First-principles data

r²SCAN+SOC gives SrMg₆Zn₄ [P6̄m2, no. 187] an average DOS within approximately ±0.4 eV of the Fermi level of 0.353 states/eV per atom.

DFT (PBEsol) gives a Br-on-Te substitution in Li₂PdTeO₆ [R3, no. 146] (site fraction 1/4) a net spin magnetization integrated over the cell of 1 μB and a largest atomic spin magnetic moment of 0.161 μB.

BEEF-vdW gives Sc₄TiO₄Se₄ [C2/m, no. 12] (remark: doubtful: the gap is so narrow that the bands may be crossed or inverted) a theoretical minimum direct energy gap of 0.117 eV.

MS-PBEl predicts that the neutral Zn self-interstitial in Mg₃Y₃Ir₂Zn [P31m, no. 157] (27-atom simulation cell, with respect to the elemental phases) (remark: doubtful: it includes the strain energy of another functional's geometry) has a defect formation enthalpy ΔH_f of 1.72 eV.

DFT-LDA gives BaPbIn4O8 [P2/m] (remark: doubtful: it includes the strain energy of another functional's geometry) a ΔE_f of -1.85 eV per atom.

N12 predicts that the V₄C₃ (112̄0) surface [R3̄m, no. 166] (5.8 Å thick) (remark: doubtful: it includes the strain energy of another functional's geometry) has a surface energy of 3.41 J m⁻².

PET-OMat-S (machine-learned potential) gives the vacancy-ordered double perovskite cesium hexachlorotellurate (111) surface (6.0 Å thick) a surface energy of 0.04 J m⁻².

BEEF-vdW predicts that a neutral Sr vacancy defect in SrMg₄Zn [Pmma, no. 51] (48-atom simulation cell) has an average DOS within approximately ±0.4 eV of the Fermi level of 0.499 states/eV per atom.

HISS+SOC gives the NaRaIrH₆ (110) surface [F4̄3m, no. 216] (8.4 Å thick) (remark: doubtful: the cells may differ in a second way, such as a distortion that only some of them made, so their differences needn't come from the stated change) a conduction band minimum below the vacuum level of 1.42 eV.

DFT (PBEsol) predicts that the Ir₂Al₈Ge (010) surface [C2/m, no. 12] (14.2 Å thick) has a surface energy of 1.45 J m⁻².

hybrid DFT (HSE06) predicts that ZrTa5Ru8Ga2 [P2/m] (remark: doubtful: it includes the strain energy of another functional's geometry) has an energy relative to the composition-weighted average of Zr₃Ru₄Ga and Ta₃Ru₄Ga in their R3̄m forms of -9.517 meV per atom.

DFT-LDA predicts that an Ir-on-Pt substitution in YPt₂B [P3₂12, no. 153] (site fraction 1/18) (remark: doubtful: it includes the strain energy of another functional's geometry) has a ΔE_sub of 0.53 eV.